Computed values

Calculations on a (001)-oriented surface of Pd2RbP2 (I4/mmm, #139) with r2SCAN yield a surface energy σ of 0.35 J/m^2.